{"compound": "Y(SeO3)F", "space_group": "P21/c", "method": "HSE", "ε∞": 3.23, "RI": 1.80, "refractive index anisotropy (Δn)": 0.151, "optical reflectivity at photon energies below Eg": 0.081, "electronic part of the polarisability (αel) [Å³ per formula unit]": 8.24}
{"compound": "Cs2NaCo(CN)6 (cesium sodium hexacyanocobaltate(III))", "space_group": "P21/c", "method": "HSE", "ε∞": 2.40, "RI": 1.55, "refractive index anisotropy (Δn)": 0.007, "optical reflectivity at photon energies below Eg": 0.047, "electronic part of the polarisability (αel) [Å³ per formula unit]": 23.5}
{"compound": "CaNbF6", "space_group": "P-1", "method": "HSE", "ε∞": 1.92, "RI": 1.39, "refractive index anisotropy (Δn)": 0.008, "optical reflectivity at photon energies below Eg": 0.026, "electronic part of the polarisability (αel) [Å³ per formula unit]": 8.45}
{"compound": "gamma-tin(II) fluoride", "space_group": "P41212", "method": "HSE", "ε∞": 3.13, "RI": 1.77, "refractive index anisotropy (Δn)": 0.011, "optical reflectivity at photon energies below Eg": 0.077, "electronic part of the polarisability (αel) [Å³ per formula unit]": 5.44}